orthorhombic Th5SiS4(011) slab (space group Immm); DFT-r2SCAN; surface energy γ 1.11 J/m^2
tetragonal Cu3Ag(001) slab (space group P4/nmm); DFT-r2SCAN; surface energy γ 0.97 J/m^2
monoclinic Zr2CO(110) slab (space group C2/c); DFT-r2SCAN; surface energy γ 1.60 J/m^2
cubic Na2Pd6B(111) slab (space group Fm-3m); DFT-r2SCAN; surface energy γ 1.13 J/m^2